Calculated properties

V6RhGa intermetallic in #200 by PET-OMAD-S (machine-learned potential) → bulk modulus B 188 GPa
Ga6IrTeSe in P-62c by PET-MAD-S 1.6 (machine-learned potential) → bulk modulus B 70 GPa
LuNi2TaO6 (lutetium nickel tantalum oxide) in #146 by CHGNet 0.3.0 (machine-learned potential) → bulk modulus B 136 GPa
SbCr2AlO6 in #146 by MACE-MPA-0+D3(BJ) (machine-learned potential) → bulk modulus B 182 GPa
HfRhGe (hafnium rhodium germanide) in #62 by r2SCAN → bulk modulus B 187 GPa
CaCd intermetallic in #62, at the lattice parameters of CaZn by PBEsol → bulk modulus B 44 GPa
Fe5Co2Pd intermetallic in #160 by EAM (force field) → bulk modulus B 188 GPa
PtCo2Ge4 (platinum cobalt germanide) in #166 by MACE-MPA-0 (machine-learned potential) → bulk modulus B 148 GPa
SrPdGa intermetallic in #189 by PBEsol → bulk modulus B 64 GPa
Rh5Cu3 intermetallic in #65 by r2SCAN → bulk modulus B 227 GPa
AuSbAs in P213 by PBEsol → bulk modulus B 96 GPa
Cu2CoTiSe4 (copper cobalt titanium selenide) in #121 by PET-OMat-S (machine-learned potential) → bulk modulus B 68 GPa
SiSeS in #115 by r2SCAN+D3(BJ) → bulk modulus B 35 GPa
Ta4CoAl3 intermetallic in #8 by PET-OMat-S (machine-learned potential) → bulk modulus B 158 GPa
Pb2Ge3C in P3m1 by MACE-MPA-0 (machine-learned potential) → bulk modulus B 40 GPa
In3N2As in #119 by r2SCAN → bulk modulus B 100 GPa